First-principles data

the study of adsorption in HSE06+D4 (starting from r2SCAN's structures) run on Ba3IrIn (Pnma), (001) surface finished: C* adsorption energy ΔE_ads (hybrid DFT, HSE06+D4) = 2.40 eV, O* adsorption energy ΔE_ads (hybrid DFT, HSE06+D4) = -1.25 eV, E_ads(C) − E_ads(O) (HSE06+D4) = 3.654 eV